Simulation summary

ScTiB4 (P6/mmm, hexagonal) / r²SCAN / electronic density of states at the Fermi level N(EF) 0.24 per eV per atom
Pa2AsN2 (P-3m1) / r²SCAN / electronic density of states at the Fermi level N(EF) 0.36 per eV per atom
La3CuO (Pnma) / r²SCAN / electronic density of states at the Fermi level N(EF) 0.63 per eV per atom
Pd8SnTe2 (C2/m, monoclinic) / r²SCAN / electronic density of states at the Fermi level N(EF) 0.36 per eV per atom
La4Rh3Bi8 (P-4m2, tetragonal) / r²SCAN+rVV10 / electronic density of states at the Fermi level N(EF) 0.71 per eV per atom
Pt5Cu4Zn (P4/mmm, tetragonal) / r²SCAN / electronic density of states at the Fermi level N(EF) 0.55 per eV per atom
Ac2HgO2 (I4/mmm, tetragonal) / r²SCAN+rVV10 / electronic density of states at the Fermi level N(EF) 0.47 per eV per atom
CaGe2 (P-3m1, trigonal) / r²SCAN / electronic density of states at the Fermi level N(EF) 0.13 per eV per atom
ScPd5Sn (P4/mmm, tetragonal) / r²SCAN / electronic density of states at the Fermi level N(EF) 0.21 per eV per atom
Ta2Cr3Al (R-3m, rhombohedral) / r²SCAN / electronic density of states at the Fermi level N(EF) 0.56 per eV per atom
Ag6InGa2 (P-1) / r²SCAN / electronic density of states at the Fermi level N(EF) 0.22 per eV per atom
ScZrMnSi2 (C2/m, monoclinic) / r²SCAN / electronic density of states at the Fermi level N(EF) 0.38 per eV per atom
Ti2Nb4C3S3 (C2/c, monoclinic) / r²SCAN / electronic density of states at the Fermi level N(EF) 0.30 per eV per atom
Nb3Mo (P4/mmm, tetragonal) / r²SCAN / electronic density of states at the Fermi level N(EF) 1.16 per eV per atom
MoCrRh6 (P4/mmm, tetragonal) / r²SCAN / electronic density of states at the Fermi level N(EF) 0.84 per eV per atom
Hf2Ti4Sn3N3 (C2/c) / r²SCAN / electronic density of states at the Fermi level N(EF) 0.58 per eV per atom
HfTi2Ga2 (P4/mbm, tetragonal) / r²SCAN / electronic density of states at the Fermi level N(EF) 0.75 per eV per atom
Y5Rh2Cu (I4/mcm, tetragonal) / r²SCAN / electronic density of states at the Fermi level N(EF) 0.64 per eV per atom
Hf3Rh2C2 (I4/mmm, tetragonal) / r²SCAN / electronic density of states at the Fermi level N(EF) 0.19 per eV per atom
Sc3OsC3 (Cmcm, orthorhombic) / r²SCAN / electronic density of states at the Fermi level N(EF) 0.53 per eV per atom
Pd5Sb2Te2 (C2/m) / r²SCAN / electronic density of states at the Fermi level N(EF) 0.41 per eV per atom
NbMnNi6 (P4/mmm) / r²SCAN / electronic density of states at the Fermi level N(EF) 0.53 per eV per atom
Ca5Pd6P6 (Pmma, orthorhombic) / r²SCAN / electronic density of states at the Fermi level N(EF) 0.34 per eV per atom
MgAgAu6 (P-6m2, hexagonal) / r²SCAN / electronic density of states at the Fermi level N(EF) 0.32 per eV per atom